DFT (PBEsol) run on AlGa4InP6 (R3), under biaxial strain of +2% in the (0001) plane (remark: doubtful) finished: direction-averaged optical dielectric constant = 10.43, n_avg (long-wavelength limit, mean over directions) = 3.229
DFT (PBE) run on NbO4V (P2_1/c) finished: formation energy = -2.30 eV atom⁻¹